LaSbF$_8$ (P2$_1$/m)
functional: r2SCAN meta-GGA
bulk modulus: 32 GPa

Ca$_3$SrS$_4$ (Cmmm)
functional: r2SCAN meta-GGA
electron density of states mass: 0.89 m_e
effective density of conduction states at 300 K: 2.1e+19 per cm³
distance to the next conduction band: 0.02 eV
hole mass: 0.90 m_e
hole density of states mass: 1.6 m_e
effective density of valence states at 300 K: 5.2e+19 per cm³

SnRuMnTa (F$\bar{4}$3m)
functional: r2SCAN meta-GGA
bulk modulus: 236 GPa

RhCeSi$_3$ (I4mm)
functional: r2SCAN meta-GGA
field gradient Vzz (Rh): -3.35 ×10²¹ V/m²
field gradient's asymmetry (Rh): 0.03